Calculated properties

formula  symmetry  functional  result
AgIn2PSe2  I-4m2  HSE06 hybrid DFT  calculated bandgap energy 0.86 eV
La2Ni2Ru  C2/c  r2SCAN meta-GGA  Ru 4d PDOS per atom integrated over occupied states 7.4; ruthenium 4d band centre (filled states only, Fermi level at zero) -2.04 eV
SrCa12Ag6  Im-3  r2SCAN meta-GGA  density of electronic states at εF 0.63 per eV per atom
LaRuIrP2  P4/nmm  r2SCAN meta-GGA  shortest Ir–P distance 2.37 Å; shortest Ru–P distance 2.42 Å; shortest La–P distance 3.11 Å